Calculations on the (11-20) surface of Be6NiZn (R-3m) (film thickness 3.7 Å) with SG4 (remark: doubtful: it includes the strain energy of another functional's geometry) yield a surface energy of 1.92 J/m^2.
With r²SCAN+SOC, we obtain for the (110) surface of Nb2Rh3Zn (P4/mmm) (film thickness 8.1 Å) an E_vac − EF of 4.53 eV.
With DFT (LDA), we obtain for Zn_Pt in PtSi2 (Fm-3m) (1/16 substitution) a DOS near EF (about ±0.4 eV) of 0.351 states/eV per atom.
Calculations on a neutral Te vacancy (site 2 of 4) in RbSc5Te8 (C2/m) (28-atom cell) with DFT (r2SCAN) (remark: doubtful: the moment doesn't fit the electron count, so bands are partly filled on this k-mesh) yield a total spin moment per cell of 1.559 μB and a maximum local spin moment of 0.188 μB.
With MGGAC, we obtain for Fe_Cr in CrRu2Sn (R-3m) (1/8 substitution) a DOS spin polarization near EF of 15.26 %, a total spin moment per cell of 2.458 μB and a maximum local spin moment of 3.443 μB.
Calculations on neutral V_Ir in LaTi2Ir2 (I4/mmm) (25-atom supercell) with BEEF-vdW yield a DOS near EF (about ±0.4 eV) of 1.010 states/eV per atom.
Calculations on CdSiP2 (I-42d) with r²SCAN+D4 yield a me* of 0.34 m_e.
Calculations on Al_Cd (next to 4 Te) in Cd4STe3 (Pmm2) (1/16 substitution) with hybrid DFT (HSE06) (remark: doubtful: it includes the strain energy of another functional's geometry) yield a substitution energy E_sub of 0.93 eV.
With SCAN, we obtain for Rh2Al5 (P63/mmc) (remark: doubtful: it includes the strain energy of another functional's geometry) a formation energy of -0.91 eV/atom.
With DFT (r2SCAN), we obtain for As_S (next to 4 Zn) in HgZn2S2Se (R3m) (1/8 substitution) a length of lattice vector a of 3.949 Å, a unit cell dimension c of 30.30 Å, a mean dopant–neighbour distance over the 4 closest atoms of 2.380 Å and a relative change in volume per atom of 0.809 %.
With WC, we obtain for the (111) surface of antifluorite magnesium methanide (film thickness 18.8 Å) (remark: doubtful: it includes the strain energy of another functional's geometry) a surface energy of 0.94 J/m^2.
With hybrid DFT (HSE06), we obtain for the (100) surface of LaCu2P2 (P4/nmm) (4.2 Å film) a DOS near EF (about ±0.2 eV) of 0.347 states/eV per atom.
Calculations on MnReIr8 (P4/m) with DFT (r2SCAN) yield a bulk elastic modulus of 329 GPa.
With r²SCAN+D3(BJ), we obtain for a sheet of HfSTe (Pm) (2 layers) a DOS near EF (about ±0.2 eV) of 0.081 states/eV per atom.
With r²SCAN+SOC, we obtain for the (10-10) surface of SrRh2 (P63/mmc) (film thickness 9.3 Å) a DOS near EF (about ±0.2 eV) of 1.014 states/eV per atom.
Calculations on the (10-10) surface of SrAu4CuGa2 (R-3m) (5.1 Å film) with DFT (r2SCAN) (remark: doubtful) yield a DOS near EF (about ±0.2 eV) of 0.410 states/eV per atom.
Calculations on MgAl4O7 (C2/c) with DFT (r2SCAN) yield a length of lattice vector a of 12.33 Å, a b-axis lattice constant of 8.648 Å and a unit cell dimension c of 5.272 Å.
With HISS, we obtain for Sc2MnNiO6 (P21/c) (remark: not the ground state) a maximum local spin moment of 2.797 μB.
Calculations on the (11-20) surface of Pb4SnS2Se3 (R-3m) (film thickness 8.5 Å) with DFT (r2SCAN) yield a surface energy of 0.26 J/m^2.
Calculations on neutral P_Ga in In3GaP3Sb (Amm2) (32-atom supercell, referenced to the pure elements) with DFT (r2SCAN) yield a formation energy of 2.42 eV.
With r²SCAN+rVV10, we obtain for the (010) surface of Mn2GeO4 (Pbam) (4.6 Å film) (remark: not the ground state; doubtful: the result may have an error that comes from the set-up or the analysis) a maximum local spin moment of 4.050 μB.
With DFT-PBEsol, we obtain for MgHg2ZnS4 (P3m1) a theoretical widest DOS gap near the Fermi level EF of 0.376 eV and a theoretical energy separation between the highest filled and lowest empty states of 0.376 eV.
Calculations on Cu_Ta (12-fold site) in Ta3B2 (P4/mbm) (16.7% Cu-doped) with DFT (LDA) yield a DOS near EF (about ±0.4 eV) of 0.260 states/eV per atom.
Calculations on the (11-20) surface of InSnBi (P3m1) (8.5 Å film) with DFT-PBEsol yield a surface energy of 0.40 J/m^2.
With HISS, we obtain for Ni_Ag in LaYAgZn (F-43m) (1/8 substitution) a DOS near EF (about ±0.4 eV) of 0.649 states/eV per atom.
With DFT-PBEsol, we obtain for Ca3Zn (Pnma) a DOS near EF (about ±0.4 eV) of 1.087 states/eV per atom.
Calculations on the (010) surface of SrCaAuZn (Amm2) (film thickness 8.6 Å) with DFT (r2SCAN) yield an E_vac − EF of 2.99 eV.
Calculations on the (110) surface of Sc5Ag4Al (P4/mmm) (film thickness 7.2 Å) with hybrid DFT (HSE06) yield an E_vac − EF of 3.63 eV.
Calculations on Si_P in BaAs2P (C2/m) (1/8 substitution) with DFT (r2SCAN) yield a length of lattice vector a of 11.91 Å, a b-axis lattice constant of 8.018 Å, a unit cell dimension c of 4.958 Å, a mean dopant–neighbour distance over the 3 closest atoms of 2.345 Å and a relative change in volume per atom of 0.325 %.
With hybrid DFT (HSE06), we obtain for neutral Bi_i in Sc6PtBi2 (P31m) (27-atom supercell, referenced to the pure elements) (remark: doubtful: it includes the strain energy of another functional's geometry) a formation energy of 1.08 eV.
With DFT-PBEsol, we obtain for NbPtCu (P-6m2) a cell volume per atom of 14.6 Å3/atom.
With HSE12, we obtain for the (10-10) surface of Sc6RuGa2 (P-62m) (film thickness 19.8 Å) (remark: doubtful: it includes the strain energy of another functional's geometry) a surface energy of 1.40 J/m^2.